Simulation summary

ordered Bi2S0.5Se0.5Te2 (C2/m), freestanding sheet, layer count 2 by MACE-MPA-0+D3(BJ) (machine-learned potential) => cleaving energy 0.43 J m⁻²
AuZn (P63/mmc) by WC (remark: doubtful: the k-mesh, or the interpolation on it, may be too coarse) => N(E) within ~0.4 eV of E_F 0.274 states/eV per atom
LuZrSb (I4/mmm) by r2SCAN => N(E) within ~0.2 eV of E_F 0.867 states/eV per atom
Mo2SeTe3 (P3m1), neutral Te vacancy (site 1 of 3), 24-atom cell by B3LYP => theoretical width of the largest electronic gap close to E_F 1.087 eV, theoretical energy gap between occupied and unoccupied states 1.087 eV
YScN2 (C2/m), (010) surface, 5.0 Å film by RPBE => electron affinity χ 2.19 eV
LaTi2BiO6 (Pmm2) by LDA (remark: doubtful) => N(E) within ~0.4 eV of E_F 0.325 states/eV per atom
ordered CdS0.5Se0.5 (11-20) surface (P3m1), 4.2 Å thin film by PBE+D3(BJ) => electron affinity χ 3.51 eV
orthorhombic PtSi, Ge_Si, 12.5% Ge substitution by PBEsol => N(E) within ~0.4 eV of E_F 0.243 states/eV per atom